Calculated properties

[r2SCAN+SOC] tetragonal FeRuLaSi2 (space group I-4m2): density of states within about 0.2 eV of the Fermi level = 0.506 states/eV per atom
[DFT (PBEsol)] tetragonal MoHf4CN4 (space group I4mm): density of states within about 0.2 eV of the Fermi level = 0.372 states/eV per atom
[HISS] tetragonal Zn4Au5Ge (space group P4/mmm), at a pressure of 8 GPa: density of states within about 0.2 eV of the Fermi level = 0.180 states/eV per atom
[WC] trigonal ZnSb2 (space group P-3m1): density of states within about 0.2 eV of the Fermi level = 0.420 states/eV per atom, mean Fermi velocity = 8.736 10⁵ m/s
[v2-sregTM] TaP (space group Cmcm): density of states within about 0.2 eV of the Fermi level = 0.411 states/eV per atom, mean Fermi velocity = 5.319 10⁵ m/s
[optB88-vdW] cubic Al2Pd (space group Fm-3m), ε_biax = -1.5% in the (110) plane: density of states within about 0.2 eV of the Fermi level = 0.385 states/eV per atom, mean Fermi velocity = 10.46 10⁵ m/s
[DFT-LDA] Lu4FeZn3 (space group P4/mmm): density of states within about 0.2 eV of the Fermi level = 0.799 states/eV per atom
[PBEsol+SOC] hexagonal Sn4C2TeSe (space group P-6m2): density of states within about 0.2 eV of the Fermi level = 0.401 states/eV per atom
[LAK] cubic Sn2Ir (space group Fm-3m): density of states within about 0.2 eV of the Fermi level = 0.401 states/eV per atom, mean Fermi velocity = 8.135 10⁵ m/s
[DFT (PBEsol)] cubic GaCoRhHf (space group F-43m), under +3.6% shear between [110] and [001]: density of states within about 0.2 eV of the Fermi level = 0.524 states/eV per atom, mean Fermi velocity = 3.459 10⁵ m/s, spin polarisation near the Fermi level = 27.34 %, largest spin moment on one atom = 0.702 μB, energy relative to the unstrained cell = 5.055 meV/atom, shear stress = 3.167 GPa
[DFT (PBEsol)] ZrTiGe (space group P-62m), at 10 GPa: density of states within about 0.2 eV of the Fermi level = 0.635 states/eV per atom
[PBEsol+SOC] tetragonal IrV: density of states within about 0.2 eV of the Fermi level = 1.104 states/eV per atom